## intergranular diffusion of F along the Σ5 (310)[001] symmetrical tilt boundary in fcc Cu
GGA-PBEsol results
remark: the same calculation in r2SCAN missed its lab check
substitutional F energy relative to the most stable F site there: 0.00 eV
energy of the F_Cu–v_Cu pair above the most favourable F configuration there: 0.52 eV
relative stability of the F interstitial (energy above the lowest-energy F state there): 0.16 eV